A neutral Sc-site vacancy in K2Sc2Bi2Se in I4/mmm (supercell of 35 atoms) was studied in HLE17 (remark: doubtful: the cell, or its vacuum, may be too small for this result), where its DOS within ~0.4 eV of EF equals 0.315 states/eV per atom.
Within PBEsol, Si8Ge3C3Sn2 in Pm is found to have a DOS within ~0.4 eV of EF of 0.149 states/eV per atom and a mixing energy relative to Si4C3Sn and Si4Ge3Sn in the R3m structure of 160.2 meV per atom.
Within r2SCAN, SrPtAs in I4_1md is found to have a DOS within ~0.4 eV of EF of 0.395 states/eV per atom.
Pt incorporated on the Ir sublattice (next to 7 Ir and 5 Ti) in TiIr2 in C2/m (site fraction 1/24) was studied in r2SCAN+rVV10, where its DOS within ~0.4 eV of EF equals 0.555 states/eV per atom.
Within HISS, neutral vanadium on the W site in Zr2V3W in R-3m (supercell of 24 atoms) is found to have a DOS within ~0.4 eV of EF of 1.237 states/eV per atom.
Within PBEsol, neutral Cu on the Co site (4-fold site) in Y2CuCo3Ge4 in P-4m2 (supercell of 30 atoms) is found to have a DOS within ~0.4 eV of EF of 0.670 states/eV per atom, a spin polarization ratio near the Fermi energy of -5.56 %, a total spin magnetic moment of the cell of 1.139 μB and a highest spin moment of any atom of 0.578 μB.
Hf5S3Se5Te2 in P3m1 was studied in r2SCAN+rVV10, where its DOS within ~0.4 eV of EF equals 0.200 states/eV per atom.
Within PBEsol, Au incorporated on the Ir sublattice (site 1 of 2) in TaIr in Pmma (site fraction 1/12) is found to have a DOS within ~0.4 eV of EF of 0.740 states/eV per atom.
Within r2SCAN, a neutral Y-site vacancy in YNi4As2 in P4_2/mnm (supercell of 28 atoms) is found to have a DOS within ~0.4 eV of EF of 0.777 states/eV per atom.
Within optB86b-vdW, ScAsTe in P4/nmm is found to have a DOS within ~0.4 eV of EF of 0.322 states/eV per atom.
Within r2SCAN+rVV10, NbWCo4 in P-3m1 is found to have a DOS within ~0.4 eV of EF of 1.414 states/eV per atom.
Neutral Ga on the vanadium site (site 1 of 4) in V8GaC4 in P-1 (supercell of 26 atoms) was studied in HSEsol, where its DOS within ~0.4 eV of EF equals 0.431 states/eV per atom.
Sc5Te3 in P63/mcm was studied in PBEsol, where its DOS within ~0.4 eV of EF equals 0.853 states/eV per atom.
Within r2SCAN+SOC, Ta incorporated on the W sublattice (site 2 of 2) in W2Mo7Pt3 in Pm (site fraction 1/4) is found to have a DOS within ~0.4 eV of EF of 0.809 states/eV per atom.
Ge incorporated on the Ti sublattice in Ti2C in Fd-3m (site fraction 1/32) was studied in r2SCAN, where its DOS within ~0.4 eV of EF equals 0.514 states/eV per atom.
Within PBEsol, S incorporated on the O sublattice (4-fold site) in LaMoO4 in C2/c (site fraction 1/16) is found to have a DOS within ~0.4 eV of EF of 0.369 states/eV per atom, a spin polarization ratio near the Fermi energy of 38.84 %, a total spin magnetic moment of the cell of 3.984 μB and a highest spin moment of any atom of 0.582 μB.
Al incorporated on the Zn sublattice (next to 3 Au and 9 Zn) in AuZn5 in P-62m (20% Al-doped) was studied in r2SCAN, where its DOS within ~0.4 eV of EF equals 0.161 states/eV per atom.
Hg substituting for Zn (site 3 of 3) in CaZn11 in I41/amd (1 in 22) was studied in BEEF-vdW, where its DOS within ~0.4 eV of EF equals 0.206 states/eV per atom.
A neutral native Se interstitial in TaW3SSe7 in Pm (supercell of 24 atoms) was studied in rVV10 (remark: doubtful: the cells may differ in a second way, such as a distortion that only some of them made, so their differences needn't come from the stated change), where its DOS within ~0.4 eV of EF equals 0.275 states/eV per atom.
Cd substituting for Ag in Ca2AgAl7 in P-4m2 (1 in 4) was studied in HSE06, where its DOS within ~0.4 eV of EF equals 0.199 states/eV per atom.
Within BEEF-vdW, a neutral Ta-site vacancy (14-fold site) in Ta3Ru4Cu in Pmmm (supercell of 32 atoms) is found to have a DOS within ~0.4 eV of EF of 0.538 states/eV per atom.
Within r2SCAN, a neutral Co interstitial in CoIrSi4 in P4/mmm (24-atom cell) is found to have a DOS within ~0.4 eV of EF of 0.282 states/eV per atom.
Ta incorporated on the Zr sublattice (17-fold site) in Zr5CoSb3 in P6_3/mcm (site fraction 1/20) was studied in TM, where its DOS within ~0.4 eV of EF equals 0.685 states/eV per atom.
Within r2SCAN, Sc5Ru in P-1 is found to have a DOS within ~0.4 eV of EF of 1.094 states/eV per atom, a G_VRH of 36.38 GPa, an isotropic Young's modulus in the Voigt–Reuss–Hill (VRH) scheme of 92.32 GPa, a ν (Hill average) of 0.269, a polycrystalline P-wave velocity of 5.318 km s⁻¹ and a vt (polycrystal) of 2.990 km s⁻¹.
Within PBEsol, TaMn4Rh in F-43m (remark: doubtful: the average over energy may be far from the value at the Fermi level itself, and can even change the other way) is found to have a DOS within ~0.4 eV of EF of 1.304 states/eV per atom.
Neutral Pt on the Pd site in FePtPdNi in I-4m2 (supercell of 32 atoms) was studied in r2SCAN, where its DOS within ~0.4 eV of EF equals 0.732 states/eV per atom, its spin polarization ratio near the Fermi energy equals -61.42 %, its total spin magnetic moment of the cell equals 39.27 μB and its highest spin moment of any atom equals 3.426 μB.
Hf6GeAs2 in P31m was studied in r2SCAN, where its DOS within ~0.4 eV of EF equals 0.393 states/eV per atom.
Within PBEsol, a neutral In-site vacancy in Pt5In in C2/m (supercell of 36 atoms) is found to have a DOS within ~0.4 eV of EF of 1.003 states/eV per atom.
Y4BiAsTe2 in P2/m was studied in MGGAC, where its DOS within ~0.4 eV of EF equals 0.369 states/eV per atom.
Ni4In3Bi3 in Pm was studied in HSE12s, where its DOS within ~0.4 eV of EF equals 0.396 states/eV per atom.
A neutral P-site vacancy in W2Fe3P in P6_3/mmc (supercell of 36 atoms) was studied in PBEsol, where its DOS within ~0.4 eV of EF equals 1.212 states/eV per atom, its spin polarization ratio near the Fermi energy equals -19.29 %, its total spin magnetic moment of the cell equals 15.29 μB and its highest spin moment of any atom equals 1.272 μB.
In2Ga2STe5 in Cm was studied in PBEsol, where its DOS within ~0.4 eV of EF equals 0.103 states/eV per atom.